intermetallic TiW3 (110) surface [Fm-3m] | r2SCAN | vacuum work function: 4.79 eV
Zr30In5CBi18 (10-12) surface [P-31m] | PBEsol | vacuum work function: 3.90 eV
Th2N3H2 (0001) surface [R-3m] | r²SCAN+D4 | vacuum work function: 2.07 eV
intermetallic Ho5Pt4 (021) surface [Pnma] | r2SCAN | vacuum work function: 3.33 eV